crystal, system, theory, remark, result
amorphous SiO2 with 4.1 OH per nm², "band of the bend of OH bonded to Si (the higher in wavenumber of 2 such; one mode per cell) at the reacting site after the step O-SiHCl2* + H2O → O-SiHCl(OH)* + HCl (earlier: SiHCl3 binds at O-H and loses Cl as HCl), 1.5 nm² cell", rev-vdW-DF2, "such values missed their lab check in r2SCAN+rVV10; one small patch, and a learned potential made the glass; the product may have lower forms", harmonic vibrational frequency 1231 1/cm
p(2×2) buckled-dimer reconstruction of clean Si(100), "band of the rock of CH3 bonded to Si (mixed with the antisymmetric Si-C stretch of CH3 bonded to Si; the 3rd highest in wavenumber of 3 such; 2 modes per cell) at the reacting site after the step SiMe3(NMe2) → SiMe3* + NMe2*, slab model with a cell area of 1.2 nm²", rev-vdW-DF2, the product may have lower forms, intensity-weighted mean harmonic frequency 681 1/cm
β-Si₃N₄(0001) with NH₂ and NH coverages of 6.0 and 6.0 nm⁻², "band of the rock of CH3 bonded to Si (the highest in wavenumber of 4 such; 2 modes per cell) at the reacting site after the step N-H* + SiMe3(NMe2) → N-SiMe2(NMe2)* + CH4, slab model with a cell area of 1.5 nm²", DFT-PBEsol, such values missed their lab check in r2SCAN+rVV10; the product may have lower forms, intensity-weighted mean harmonic frequency 819 1/cm
hydroxylated monoclinic HfO₂(1̄11) with terminal and bridging OH densities of 2.3 and 2.3 nm⁻² respectively, "band of the bend of OH bonded to Hf (the higher in wavenumber of 2 such; one mode per cell) at the reacting site after the step O-H* + HfI4 → O-HfI3* + HI, slab model with a cell area of 1.3 nm²", DFT-PBEsol, such values missed their lab check in r2SCAN+rVV10; the product may have lower forms, harmonic vibrational frequency 704 1/cm